Computed values

Task: estimate the r2SCAN result for YNi3Zn2 intermetallic in No. 191.
Answer: volume 14.4 Å³ per atom

Q: What does HSE06 give for L12 Pt3Ag in Pm-3m (+2% uniaxial strain along [110], other dimensions held)?
A: The lowest optical phonon at the zone centre (negative if imaginary) is 117.3 cm⁻¹.